{"compound": "W", "space_group": "Im-3m", "system": "free-standing (110) nanofilm (thickness 1.79 nm), 8-atomic-layer-thick film", "method": "RPBE on rescaled r²SCAN geometries", "remark": "this method missed its lab check on elements' work functions", "work function Φ [eV]": 4.66}
{"compound": "Cu", "space_group": "Fm-3m", "system": "free-standing (100) nanofilm (thickness 1.07 nm), slab of 6 atomic layers, ordered H adlayer (7.8 atoms/nm²) on the top surface", "method": "r2SCAN meta-GGA", "remark": "this method missed its lab check on elements' work functions", "WF (avg. of top and bottom faces) [eV]": 4.54}